Calculated properties

Compound  Space group  System  Method  Remark  Result
WTi2Ge2  P4/mbm  neutral hydrogen interstitial (H_i), 30-atom cell  rev-vdW-DF2  -  DOS near EF (about ±0.4 eV) 0.462 states/eV per atom
AlAg7  Fm-3m  thallium substituting for aluminum (Tl_Al), 1 in 4  MS-PBEl  doubtful  DOS near EF (about ±0.4 eV) 0.249 states/eV per atom
Co3Ta  P6_3/mmc  nickel substituting for cobalt (Ni_Co), 1 in 18  LDA  doubtful: the average over energy may be far from the value at the Fermi level itself, and can even change the other way  DOS near EF (about ±0.4 eV) 1.132 states/eV per atom
hexagonal trinickel nitride  -  phosphorus substituting for nitrogen (P_N), 25% P  HSE  -  DOS near EF (about ±0.4 eV) 0.351 states/eV per atom
Nb3Ta4  P6/mmm  -  r2SCAN+SOC  -  DOS near EF (about ±0.4 eV) 0.907 states/eV per atom
Sn2Pd4ScMg  R-3m  neutral tin vacancy (V_Sn), 32-atom cell  r2SCAN+SOC  -  DOS near EF (about ±0.4 eV) 0.410 states/eV per atom
CoTiSi  P-62m  -  HISS  -  DOS near EF (about ±0.4 eV) 0.290 states/eV per atom
Al3La12Mg  P4/mmm  neutral aluminum vacancy (V_Al) (site 1 of 2), 32-atom cell  r2SCAN+SOC  -  DOS near EF (about ±0.4 eV) 1.295 states/eV per atom
Cu3SbTe3Se  Cm  -  GGA-PBEsol  -  DOS near EF (about ±0.4 eV) 0.408 states/eV per atom; ΔE_mix vs. I-42m Cu3SbSe4 and I-42m Cu3SbTe4 6.077 meV/atom
SnZnMg  Cmc2_1  indium substituting for zinc (In_Zn), 1 in 8  LDA  -  DOS near EF (about ±0.4 eV) 0.304 states/eV per atom
Al3Cu2PdZr3  P31m  neutral copper-on-aluminum antisite (Cu_Al), 27-atom cell  OFR2  -  DOS near EF (about ±0.4 eV) 0.659 states/eV per atom
Sr2AgSn5  I4mm  neutral Sn vacancy (8-fold site), 32-atom cell  GGA-PBEsol  -  DOS near EF (about ±0.4 eV) 0.446 states/eV per atom
CoCu7  P4/mmm  Mn substituting for Co, 1 in 4  GGA-PBEsol  -  DOS near EF (about ±0.4 eV) 0.637 states/eV per atom; degree of spin polarisation around EF -49.82 %; total spin magnetic moment of the cell 7.107 μ_B; largest atomic spin magnetic moment 3.580 μ_B
Ru2Ba6N6O  R-3  -  r²SCAN  -  DOS near EF (about ±0.4 eV) 0.363 states/eV per atom; degree of spin polarisation around EF 50.19 %; largest atomic spin magnetic moment 0.602 μ_B
Ga3Zn3Hf  R-3m  nickel substituting for zinc (Ni_Zn), 8.33% Ni  r²SCAN  -  DOS near EF (about ±0.4 eV) 0.355 states/eV per atom
ordered ScTe0.5S0.5  R3m  neutral sulfur vacancy (V_S), 28-atom cell  LDA  -  DOS near EF (about ±0.4 eV) 0.514 states/eV per atom